First-principles data

We ran r²SCAN on Cu4As (I4/m) and found that its unit cell dimension a is 5.816 angstrom, its c is 3.704 angstrom, its density is 8.723 g/cm^3, its mean nearest-neighbor separation is 2.544 angstrom and its shortest interatomic contact is 2.541 angstrom.
When bromine at the selenium position (site 2 of 5) in ordered PtS0.2SeTe0.8 (P3m1) (1 in 15) is calculated with r2SCAN+D3(BJ), the unit cell dimension a is 3.853 angstrom, the c is 25.98 angstrom, the average of the 3 shortest interatomic distances from the doping site is 2.695 angstrom and the volume change per atom is 0.775 %.
We ran r²SCAN on Li substituting for Cu (next to 4 Ag and 8 Al) in AgCu3Al12 (Fmmm) (1 in 6) and found that its unit cell dimension a is 5.583 angstrom, its b is 5.581 angstrom, its c is 31.03 angstrom, its average of the 12 shortest interatomic distances from the doping site is 2.780 angstrom and its volume change per atom is 0.617 %.
We ran r²SCAN on gold at the platinum position in PtAl5 (I4/mcm) (1 in 4) and found that its unit cell dimension a is 6.361 angstrom, its c is 10.04 angstrom, its average of the 10 shortest interatomic distances from the doping site is 2.676 angstrom and its volume change per atom is 0.998 %.
When PtPdNi2 (R-3m) is calculated with GGA-PBEsol, the unit cell dimension a is 2.649 angstrom and the c is 50.86 angstrom.
We ran r²SCAN on KLiZnTe2 (I-4m2) and found that its unit cell dimension a is 4.385 angstrom, its c is 14.93 angstrom, its density is 4.241 g/cm^3, its mean nearest-neighbor separation is 2.928 angstrom and its shortest interatomic contact is 2.721 angstrom.
When chromium at the silicon position in diiron silicide (P-3m1) (1 in 12) is calculated with GGA-PBEsol (remark: doubtful), the unit cell dimension a is 3.885 angstrom, the c is 4.778 angstrom, the average of the 8 shortest interatomic distances from the doping site is 2.416 angstrom and the volume change per atom is 0.158 %.
When Si substituting for Al (next to 6 Al, 2 Ir and 5 Pd) in IrPd3Al4 (R3) (1 in 16) is calculated with r²SCAN, the unit cell dimension a is 6.895 angstrom, the c is 8.292 angstrom, the average of the 13 shortest interatomic distances from the doping site is 2.770 angstrom and the volume change per atom is -0.445 %.
When antimony at the tellurium position (site 2 of 3) in ordered ZnS0.5Te0.5 (Cm) (1 in 9) is calculated with r²SCAN, the unit cell dimension a is 7.017 angstrom, the b is 4.052 angstrom, the c is 20.28 angstrom, the average of the 4 shortest interatomic distances from the doping site is 2.551 angstrom and the volume change per atom is -0.318 %.
We ran r²SCAN on Ni substituting for Ag (6-fold site) in MgLaAg (P-62m) (1 in 9) and found that its unit cell dimension a is 7.870 angstrom, its c is 4.338 angstrom, its average of the 6 shortest interatomic distances from the doping site is 2.776 angstrom and its volume change per atom is -1.512 %.
When Co5Al6 (C2/m) is calculated with r²SCAN, the unit cell dimension a is 6.853 angstrom, the b is 11.98 angstrom and the c is 4.001 angstrom.
When Al3As2Sb (Pm) is calculated with r²SCAN, the unit cell dimension a is 7.165 angstrom, the b is 4.133 angstrom and the c is 10.11 angstrom.
When calcium at the strontium position (18-fold site) in Sr3Ag9In2 (C2/m) (1 in 6) is calculated with r²SCAN, the unit cell dimension a is 14.86 angstrom, the b is 9.688 angstrom, the c is 4.776 angstrom, the average of the 18 shortest interatomic distances from the doping site is 3.642 angstrom and the volume change per atom is -0.735 %.
We ran r²SCAN on Ruddlesden-Popper Sr3Fe2O6 (I4/mmm) (remark: not the ground state) and found that its unit cell dimension a is 3.902 angstrom and its c is 19.95 angstrom.
When Sb2Se2Te (C2/m) is calculated with r2SCAN+D3(BJ), the unit cell dimension a is 7.123 angstrom, the b is 4.109 angstrom, the c is 10.12 angstrom, the density is 6.105 g/cm^3, the mean nearest-neighbor separation is 2.872 angstrom and the average nearest-neighbor distance around Te (CN = 6) is 3.139 angstrom.
When Mo substituting for Hg in Cu2HgSnTe4 (I-42m) (1 in 4) is calculated with r²SCAN, the unit cell dimension a is 6.260 angstrom, the c is 12.30 angstrom, the average of the 4 shortest interatomic distances from the doping site is 2.621 angstrom and the volume change per atom is -0.551 %.
When Pd6Sn2Te (P-62m) is calculated with r²SCAN, the unit cell dimension a is 7.453 angstrom and the c is 3.245 angstrom.
When MgScAu4Al2 (R-3m) is calculated with r²SCAN, the unit cell dimension a is 4.557 angstrom and the c is 22.87 angstrom.
We ran GGA-PBEsol on palladium at the copper position (6-fold site) in CuFeSb (R-3m) (1 in 8) and found that its unit cell dimension a is 4.077 angstrom, its c is 19.75 angstrom, its average of the 6 shortest interatomic distances from the doping site is 2.551 angstrom and its volume change per atom is 1.467 %.
When In substituting for Mo in MoP2 (Cmc21) (25% In) is calculated with r²SCAN, the unit cell dimension a is 3.396 angstrom, the b is 11.29 angstrom, the c is 5.049 angstrom, the average of the 7 shortest interatomic distances from the doping site is 2.821 angstrom and the volume change per atom is 9.160 %.
We ran HSE on RbCu2I3 (Pnma) and found that its unit cell dimension a is 14.38 angstrom, its b is 5.506 angstrom, its c is 10.98 angstrom, its density is 4.532 g/cm^3, its mean nearest-neighbor separation is 2.827 angstrom and its shortest interatomic contact is 2.625 angstrom.
When InGa5AsSb5 (P3m1) is calculated with r²SCAN, the unit cell dimension a is 4.337 angstrom and the c is 21.26 angstrom.
We ran GGA-PBEsol on F substituting for O (site 5 of 5) in U3H2O10 (P-1) (1 in 20) and found that its unit cell dimension a is 5.477 angstrom, its b is 5.929 angstrom, its c is 7.371 angstrom, its mean distance between the dopant and the closest atom is 2.156 angstrom and its volume change per atom is 1.076 %.
We ran r²SCAN on gallium at the titanium position in TiSi2C3 (P3m1) (1 in 9) and found that its unit cell dimension a is 3.137 angstrom, its c is 7.894 angstrom, its average of the 4 shortest interatomic distances from the doping site is 2.029 angstrom and its volume change per atom is -0.203 %.
We ran r²SCAN on Cs2AgPbCl6 (I4/m) and found that its unit cell dimension a is 7.583 angstrom and its c is 10.72 angstrom.
We ran r²SCAN on Pt substituting for Rh (next to 1 As, 2 Rh and 5 Sn) in Rh4Sn3As (Pm) (1 in 16) and found that its unit cell dimension a is 5.811 angstrom, its b is 3.742 angstrom, its c is 6.585 angstrom, its average of the 8 shortest interatomic distances from the doping site is 2.768 angstrom and its volume change per atom is 0.389 %.
We ran GGA-PBEsol on gold at the nickel position in barium nickelate (P6_3mc) (1 in 6) and found that its unit cell dimension a is 5.605 angstrom, its c is 4.933 angstrom, its average of the 6 shortest interatomic distances from the doping site is 2.002 angstrom and its volume change per atom is 3.601 %.
We ran r²SCAN on aluminum at the tin position in tin(IV) sulfide (I-42d) (1 in 10) and found that its unit cell dimension a is 5.761 angstrom, its c is 10.06 angstrom, its average of the 4 shortest interatomic distances from the doping site is 2.255 angstrom and its volume change per atom is -3.332 %.
We ran r²SCAN on palladium at the nickel position (site 5 of 5) in Mn4Fe3Ni5 (Cm) (1 in 15) (remark: not the ground state) and found that its unit cell dimension a is 8.306 angstrom, its b is 3.662 angstrom, its c is 10.37 angstrom, its average of the 12 shortest interatomic distances from the doping site is 2.619 angstrom and its volume change per atom is 1.315 %.
We ran GGA-PBEsol on LaPdSb2 (P4/nmm) and found that its unit cell dimension a is 4.472 angstrom, its c is 9.928 angstrom, its density is 8.176 g/cm^3, its mean nearest-neighbor separation is 2.959 angstrom and its shortest interatomic contact is 2.683 angstrom.
When Ga substituting for B (site 2 of 3) in hP12-WB2 (P63/mmc) (1 in 32) is calculated with r²SCAN, the unit cell dimension a is 3.038 angstrom, the c is 14.07 angstrom, the average of the 3 shortest interatomic distances from the doping site is 1.914 angstrom and the volume change per atom is 2.647 %.
When nickel at the palladium position in SrMg4Pd2 (P4_2/mnm) (1 in 8) is calculated with r²SCAN, the unit cell dimension a is 8.317 angstrom, the c is 4.400 angstrom, the average of the 6 shortest interatomic distances from the doping site is 2.711 angstrom and the volume change per atom is -0.674 %.